DFT results

Calculations on AgGaSeS (#24) with rSCAN (remark: doubtful: it includes the strain energy of another functional's geometry) yield an energy of mixing from AgGaS2 and AgGaSe2 in the I-42d structure of 4.886 meV/atom.